DFT results

compound	symmetry	case	method	quadrupole coupling eQVzz/h of ⁶⁹Ga [MHz]	net spin on the atom (in its Voronoi cell) [electrons]
wurtzite GaN	P63mc	vacancy of N, charge 0, spin 1/2, about Cs symmetry, nucleus: Ga with 4 N at 1.94 to 1.95 Å, 3.2 Å from the atom with the most spin	r2SCAN on HSE06 geometries	2.97	0.011